DFT results

Formula; Symmetry; Case; Functional; Result
NdSb₂O₄Cl; P4/mmm; -; DFT-PBEsol; "spin polarisation near the Fermi level 97.25 %; highest spin magnetic moment among all atomic sites 2.784 Bohr magnetons"
CB₄Cl₆O; R3m; at p = 4 GPa; MN12-SX; calculated bandgap 5.32 eV